Computed values

[ωB97M-V//ωB97X-D3(BJ)] gas-phase dissociative ionization e⁻ + ZnMe2(SMe2) → ZnMe(SMe2) + CH3⁺ + 2 e⁻ (remark: not checked against measurements): thermodynamic threshold (T = 0 K) = 12.94 eV
[PBEsol at r2SCAN's lattice] silicon, Te–C defect pair (Te_Si–C_Si), trigonal C_3v center, charge q = +1: average distance between the defect C and its 3 neighbouring Si atoms in a supercell of 64 lattice sites sampled at a single k-point = 1.910 Å
[r2SCAN+rVV10] bare TiSi2 (001) substrate (C54 phase), C atom (bonded to 2 C and N; one of 2 alike) of intact adsorbed benzotriazole, surface coverage 0.64 nm⁻² (remark: the thin slab distorts; the surface is metastable, as it has a lower form): minimum C–C bond length = 1.39 Å, longest C–C bond length = 1.40 Å, interatomic distance between bonded C and N atoms = 1.39 Å, height above the topmost non-hydrogen atom of the adsorbate-free surface = 2.6 Å
[DFT-HSE06] N vacancy near the interface of Si3N4 deposited on the polar faces of GaN, 6.0 Å into the GaN from interface 2, the N face, (000-1), of GaN against Si3N4, total charge +2, reaction: H in the N vacancy → the vacancy + H on a nearby anion (remark: one path at one site in one model; not checked against measurements): activation barrier in the forward direction = 2.37 eV
[HSE06 on r2SCAN geometries (VASP)] InSb (F-43m), Al on In's site at the intrinsic stacking fault on (111), charge 0 (remark: not checked against measurements): E_seg at the site nearest the fault plane, negative for binding = 0.012 eV, E_seg at the most stable site near the fault, negative for binding = 0.002 eV
[RPBE-D3//r2SCAN+rVV10] Al(NMe2)3 adsorbed on hydroxylated α-Al2O3(0001), with 15.3 bridging OH per nm², molecularly adsorbed at 0.73 per nm² (remark: not checked against measurements; counts from the monomer, though the vapour can be largely dimers): ΔE_ads (negative means binding) = -1.81 eV
[ωB97M-V//ωB97X-D3(BJ)] the gas-phase ion-pair formation e⁻ + BMe2(NHMe) → BMe2⁺ + NHMe⁻ + e⁻ (remark: not checked against measurements): thermodynamic threshold (T = 0 K) = 11.10 eV
[TASK on r2SCAN geometries] Al-doped Si (Fd-3m, 9.2×10²⁰ cm⁻³, 1.85 at.% substitutional Al), periodically repeated neutral dopants, lattice constants fixed at the undoped r2SCAN values, no SOC (remark: not checked against measurements): shift caused by doping in the lowest of the levels split from the top of the valence band = -0.678 eV, spectral weight of the lowest sublevel of the split valence band edge = 9 %, E_v(doped) − E_v(undoped) for the second-lowest sublevel of the split edge = 0.176 eV, spectral weight of the second-lowest VBM-derived level = 90 %
[r2SCAN-D4//ωB97X-D3(BJ)] the gas-phase dissociative electron attachment e⁻ + SnOF2 → SnF2 + O⁻ (remark: not checked against measurements): thermodynamic threshold (T = 0 K) = 0.60 eV
[B2GP-PLYP-D3(BJ)//ωB97X-D3(BJ)] gaseous GeHI, name: iodogermylene (remark: not checked against measurements): first adiabatic ionization energy = 8.84 eV, EA_ad = 1.49 eV
[binary-encounter-Bethe (BEB) theory on Hartree-Fock orbitals with an ωB97M-V threshold] gaseous Ti(OH), name: hydroxotitanium (remark: not checked against measurements; Hartree-Fock's electronic state may differ from DFT's; a ground state's spin is unsure): electron-impact ionisation rate coefficient for Maxwellian electrons at kT = 2 eV = 1.3e-15 m³/s, electron-impact ionisation rate coefficient for Maxwellian electrons at kT = 3 eV = 5.4e-15 m³/s, electron-impact ionisation rate coefficient for Maxwellian electrons at kT = 5 eV = 2e-14 m³/s, electron-impact ionisation rate coefficient for Maxwellian electrons at kT = 10 eV = 6.5e-14 m³/s
[optB88-vdW//r2SCAN+rVV10] methylated amorphous SiO2 (a model of SiOCH), with 2.8 Si-CH3 and 1.4 OH per nm², reaction OH* + BuSH → SBu* + H2O (BuSH = butanethiol), 1.45 nm² cell (remark: r2SCAN+rVV10 missed its lab check on barriers; one patch of a glass that a learned potential made; the slab may have a lower form): activation energy from the adsorbed state = 1.78 eV, TS energy relative to separated reactants = 0.81 eV
[DFT-r2SCAN] interfacial Co in the Ru(0001)/Ti-TiN(111) coincidence interface (Ti-terminated TiN), interfacial solute density of one atom per 1.01 nm², 16:13 surface cells in coincidence at 13.9°, TiN side strained by 0.3% and 0.3% (remark: this method missed its lab check; an idealized interface, with no sites tried inside the TiN; the conductor would break within itself first): Rice-Wang change in work of separation per solute atom, solute on the TiN fracture surface (negative if embrittling) = 0.53 eV, change in ideal work of separation per unit area on solute segregation, solute remaining on the TiN surface = 0.08 J/m²
[DFT (LDA)] a 3-layer stack of H-MoTe2 in AbA BcB CaC stacking, sites lettered from the bottom, anions in capitals, in an applied vertical field D/ε0, positive upward, atoms held fixed (remark: not checked against measurements): frozen-ion polarizability normal to the layers per area divided by the vacuum permittivity ε_0 (slope of potential jump vs. field) = 18.99 Å
[r2SCAN ΔSCF] 4H-silicon carbide (#186), Zr-on-Si substitution, 4H polytype, charge 0, on the Si site with 4 C at 1.88 to 1.89 Å, atom: Si with 4 C at 1.88 to 1.93 Å, 4.9 Å from the defect (remark: such values missed their lab check; the frozen core may make Si's shifts 10 to 20% too large): Si 2p core-level shift relative to the same site in the perfect crystal = 0.14 eV, Si 2p core-level binding energy shift relative to the average over Si sites in the perfect crystal = 0.12 eV, Si 2p BE shift due to initial-state effects, relative to the same lattice site in the pristine bulk = 0.18 eV, core-hole screening component of the silicon 2p XPS chemical shift vs. the same crystallographic site in the defect-free crystal = -0.04 eV
[DFT-HSE06] α-arsenic triselenide, interstitial O (remark: a lower state may be missing; this method missed its lab check): charge-state transition level (0/−2) referenced to the VBM = 1.55 eV, charge-state transition level (0/−2) under the CBM = 0.51 eV